Calculated properties

B2GP-PLYP-D3(BJ)//ωB97X-D3(BJ) predicts that PH⁻ formation through loss of neutral NH₂ in DEA to gaseous PH(NH₂) (remark: not checked against measurements; a structure keeps a stray imaginary mode) has a thermodynamic energy threshold E_thr at 0 K of 2.34 eV.
ωB97M-V//ωB97X-D3(BJ) gives the gas-phase dissociative ionization e⁻ + ZnMe2(SMe2) → ZnMe(SMe2) + CH3⁺ + 2 e⁻ (remark: not checked against measurements) a thermodynamic energy threshold E_thr at 0 K of 12.94 eV.
B2GP-PLYP-D3(BJ)//ωB97X-D3(BJ) gives dissociative electron attachment to gas-phase Ga(GeH₃)Cl₂ yielding Cl⁻ and Ga(GeH₃)Cl (remark: not checked against measurements) a thermodynamic energy threshold E_thr at 0 K of 0.72 eV.
PBE0-D3(BJ)//ωB97X-D3(BJ) gives the gas-phase electron-impact dissociative ionization NbO(NH₂)₂ + e⁻ → NH₂⁺ + NbO(NH₂) + 2e⁻ (remark: not checked against measurements) a thermodynamic energy threshold E_thr at 0 K of 15.51 eV.
ωB97M-V//ωB97X-D3(BJ) gives the gas-phase dissociative electron attachment e⁻ + CuCl(thf) → Cu(thf) + Cl⁻ (thf: tetrahydrofuran) (remark: not checked against measurements) a thermodynamic energy threshold E_thr at 0 K of 1.31 eV.
ωB97M-V//ωB97X-D3(BJ) gives the gas-phase ion-pair formation e⁻ + Ru(OH)3 → Ru(OH)2⁺ + OH⁻ + e⁻ (remark: not checked against measurements; a ground state's spin is unsure) a thermodynamic energy threshold E_thr at 0 K of 10.01 eV.
CCSD(T)//ωB97X-D3(BJ) predicts that the gas-phase ion-pair formation e⁻ + BMe2(OSiH3) → BMe(OSiH3)⁺ + CH3⁻ + e⁻ (remark: not checked against measurements) has a thermodynamic energy threshold E_thr at 0 K of 9.83 eV.
PBE0-D3(BJ)//ωB97X-D3(BJ) predicts that the gas-phase dissociative electron attachment e⁻ + Ni(CO)3(CNMe) → Ni(CO)3 + CNMe⁻ (as loosely held pieces) (CNMe: methyl isocyanide) (remark: not checked against measurements) has a thermodynamic energy threshold E_thr at 0 K of 1.58 eV.
B2GP-PLYP-D3(BJ)//ωB97X-D3(BJ) predicts that dissociative electron attachment to gas-phase InH₂(AsH₃) yielding H⁻ and InH(AsH₃) (remark: not checked against measurements) has a thermodynamic energy threshold E_thr at 0 K of 0.90 eV.
PBE0-D3(BJ)//ωB97X-D3(BJ) predicts that the gas-phase dissociative electron attachment e⁻ + SnMe3(acac) → SnMe3 + acac⁻ (acac: acetylacetonato) (remark: not checked against measurements) has a thermodynamic energy threshold E_thr at 0 K of 0.46 eV.
PBE0-D3(BJ)//ωB97X-D3(BJ) gives the gas-phase dissociative electron attachment e⁻ + Mo(O)MeCl → Mo(O)Me⁻ + Cl (remark: not checked against measurements; a ground state's spin is unsure) a thermodynamic energy threshold E_thr at 0 K of 3.75 eV.
ωB97M-V//ωB97X-D3(BJ) predicts that the gas-phase dissociative ionization e⁻ + tBuNHNH2 → tBu⁺ + N2H3 + 2 e⁻ (parent molecule: tert-butylhydrazine) has a thermodynamic energy threshold E_thr at 0 K of 9.34 eV.